Computed values

When a C atom (in C10H29N4Ta; bonded to 3 H and C; one of 3 alike) of reacted Ta(NtBu)(NMe2)3 (turned into C10H29N4Ta (with H2 from the slab, on O)) on (101) surface of α-cristobalite SiO2 with a single-silanol density of 4.9 nm⁻² (θ = 0.61 nm⁻²) is calculated with r2SCAN ΔSCF on r2SCAN+rVV10 geometries (remark: its lab check passed, but had no case like this; other products may be lower), the binding energy Eb of the carbon 1s level with respect to the vacuum level of the surface without adsorbates (calibrated to one measured line) is 290.41 eV.
We ran r2SCAN ΔSCF on r2SCAN+rVV10 geometries on a C atom (in C9H24NO3Si, which has no bond to the surface; bonded to 2 H, O and C; 3.9 Å above the adsorbate-free surface's top heavy atom) of reacted (3-aminopropyl)triethoxysilane (turned into C9H24NO3Si (with H from the slab, with no bond to the surface)) on Ru(0001), with a full layer of H in fcc hollows (coverage 0.63 per nm²) (remark: its lab check passed, but had no case like this; other products may be lower; the hole is probably overscreened in this small cell) and found that its C 1s XPS peak position on a Fermi-referenced binding-energy scale calibrated with one measured line is 286.71 eV.
When a C atom (bonded to 3 H and C; C-C 1.53 Å; 0.6 Å above the adsorbate-free surface's top heavy atom) of intact adsorbed GaEt3 on InGaZnO4 (amorphous, bare surface) (θ = 0.86 nm⁻²) is calculated with r2SCAN ΔSCF on r2SCAN+rVV10 geometries (remark: its lab check passed, but had no case like this; one small patch, and a learned potential made the glass; partly dissociated, with a bond stretched by over 18%; at best metastable, as a reacted form is lower), the binding energy Eb of the carbon 1s level with respect to the vacuum level of the surface without adsorbates (calibrated to one measured line) is 290.01 eV.
We ran r2SCAN ΔSCF on r2SCAN+rVV10 geometries on a C atom (bonded to 3 H and N; one of 2 alike) of intact adsorbed HNMe2 on amorphous HfO2 with 6.7 OH per nm² (coverage 0.84 per nm²) (remark: its lab check passed, but had no case like this; one small patch, and a learned potential made the glass) and found that its binding energy Eb of the carbon 1s level with respect to the vacuum level of the surface without adsorbates (calibrated to one measured line) is 290.77 eV.
We ran RPBE ΔSCF on r2SCAN+rVV10 geometries on a C atom (bonded to 3 H and C; C-C 1.53 Å) of intact adsorbed ZnEt2 on adsorbate-free Mo(110) (θ = 0.89 nm⁻²) (remark: its lab check passed, but had no case like this; at best metastable, as a reacted form is lower; a charge-transfer final state, so the main line may lie higher) and found that its C 1s XPS peak position on a Fermi-referenced binding-energy scale calibrated with one measured line is 284.44 eV.
When a C atom (in C4H10AlO; bonded to H, O and 2 C) of reacted AlMe2(OiPr) (split into C4H10AlO (on Al and O) and CH3 (on Al)) on bare α-Al2O3(0001) (coverage 0.73 per nm²) is calculated with PBEsol ΔSCF on r2SCAN+rVV10 geometries (remark: its lab check passed, but had no case like this; other products may be lower), the binding energy Eb of the carbon 1s level with respect to the vacuum level of the surface without adsorbates (calibrated to one measured line) is 292.10 eV.
When a C atom (bonded to O and Co) of intact adsorbed Co(CO)3(NO) on clean RuAl(110) slab (θ = 1.00 nm⁻²) is calculated with PBEsol ΔSCF on r2SCAN+rVV10 geometries (remark: its lab check passed, but had no case like this; at best metastable, as a reacted form is lower), the C 1s XPS peak position on a Fermi-referenced binding-energy scale calibrated with one measured line is 285.89 eV.
We ran PBEsol ΔSCF on r2SCAN+rVV10 geometries on a C atom (in C3H12HfN3; bonded to 3 H and C) of the adsorbed product of the step N-Hf(NH2)(NEtMe)2* + NH3 → N-Hf(NH2)2(NEtMe)* + HNEtMe (earlier: Hf(NEtMe)4 binds at N-H and loses NEtMe as HNEtMe, then NH3 replaces the grafted group's NEtMe with NH2, releasing HNEtMe) on NH2/NH-terminated β-Si3N4(0001) with 6.0 NH2 nm⁻² and 6.0 NH nm⁻² (θ = 0.67 nm⁻²) (remark: its lab check passed, but had no case like this; the product may have lower forms) and found that its binding energy Eb of the carbon 1s level with respect to the vacuum level of the surface without adsorbates (calibrated to one measured line) is 288.50 eV.